Calculated properties

With r²SCAN+rVV10, we obtain for Fr2TlAuCl6 in Fm-3m a wavelength (dip in reflectance) of 470 nm and a reflectance (dip in reflectance) of 2 %.

Calculations on Sc₂TiRh₅Si₂ in P4/mbm, no. 127 with r2SCAN yield a wavelength (dip in reflectance) of 580 nm and a reflectance (dip in reflectance) of 47 %.

Calculations on Sr₂PdCu₃Sn₄ in P-4m2, no. 115 with r2SCAN yield a wavelength (dip in reflectance) of 490 nm and a reflectance (dip in reflectance) of 34 %.

Calculations on SrCaZnIn in F-43m with r2SCAN yield a wavelength (dip in reflectance) of 610 nm and a reflectance (dip in reflectance) of 52 %.

With r2SCAN, we obtain for YNiAl₆ in P4/mmm, no. 123 a wavelength (dip in reflectance) of 490 nm and a reflectance (dip in reflectance) of 56 %.

Calculations on NaTl2Rh3O8 in R3m with r2SCAN yield a wavelength (dip in reflectance) of 720 nm and a reflectance (dip in reflectance) of 12 %.

With r2SCAN, we obtain for Y₃Ag₄Si₄ in Immm, no. 71 a wavelength (dip in reflectance) of 480 nm and a reflectance (dip in reflectance) of 37 %.

With r²SCAN+rVV10, we obtain for Ba₂RhIr in R3m, no. 160 a wavelength (dip in reflectance) of 630 nm and a reflectance (dip in reflectance) of 37 %.

Calculations on ordered Hf₀.₅Zr₀.₅Zn in P4/mmm, no. 123 with r2SCAN yield a wavelength (dip in reflectance) of 390 nm and a reflectance (dip in reflectance) of 46 %.

Calculations on Ba₂Au₃ZnSb₄ in P-4m2, no. 115 with r²SCAN+rVV10 yield a wavelength (dip in reflectance) of 600 nm and a reflectance (dip in reflectance) of 45 %.

Calculations on Ba₂AgSb in Amm2, no. 38 with r²SCAN+rVV10 yield a wavelength (dip in reflectance) of 610 nm and a reflectance (dip in reflectance) of 30 %.

Calculations on BaIrB in Cmce, no. 64 with r2SCAN yield a wavelength (dip in reflectance) of 660 nm and a reflectance (dip in reflectance) of 41 %.

With r2SCAN, we obtain for YbNi₂H₆ in P6/mmm, no. 191 a wavelength (dip in reflectance) of 560 nm and a reflectance (dip in reflectance) of 19 %.

With r2SCAN, we obtain for Ba₂CuAl₄Si₃ in P-4m2, no. 115 a wavelength (dip in reflectance) of 560 nm and a reflectance (dip in reflectance) of 52 %.

With r²SCAN+rVV10, we obtain for ordered SnTe₀.₅Se₁.₅ in Pmn2₁, no. 31 a wavelength (dip in reflectance) of 480 nm and a reflectance (dip in reflectance) of 31 %.

Calculations on Ba₂PtZn in Amm2, no. 38 with r2SCAN yield a wavelength (dip in reflectance) of 400 nm and a reflectance (dip in reflectance) of 36 %.